First-principles data

[r2SCAN+U] orthorhombic SrY2NiO5 (Cmcm): formation energy = -3.07 eV per atom
[r2SCAN+rVV10] triclinic Ag2RhSiSe5 (P-1): formation energy = -0.22 eV per atom
[DFT (r2SCAN)] hexagonal NaBaInTeO6 (P-6c2): formation energy = -1.85 eV per atom
[DFT (r2SCAN)] monoclinic Y11Ta5O28 (C2/m): formation energy = -3.62 eV per atom
[r2SCAN+rVV10] trigonal TbInSb2 (P3m1): formation energy = -0.78 eV per atom
[HSEsol] orthorhombic Na4Li7Cu3SnTe9 (C2221): formation energy = -0.81 eV per atom
[DFT (r2SCAN)] AuMoN (P-3): formation energy = -0.31 eV per atom
[r2SCAN+U] monoclinic Cs4Cu4MgCoAlF24 (P2/m): formation energy = -2.50 eV per atom
[r2SCAN+rVV10] orthorhombic LaTaON2 (Ima2): formation energy = -2.32 eV per atom
[DFT (r2SCAN)] KTmAgO2 (P2/m): formation energy = -2.44 eV per atom
[DFT (r2SCAN)] rhombohedral K3CS3Cl (R-3c): formation energy = -1.08 eV per atom
[DFT (r2SCAN)] hexagonal Ga6B (P63/mcm): formation energy = 0.28 eV per atom